Simulation summary

DFT-r2SCAN run on hexagonal BaIn5 (space group P6/mmm) finished: absorption cross section per particle volume (C_abs/V) for a small sphere immersed in water, 400 to 700 nm = 11 μm²/μm³, absorption cross section per particle volume (C_abs/V) for a small sphere immersed in water, 700 to 1350 nm = 2.9 μm²/μm³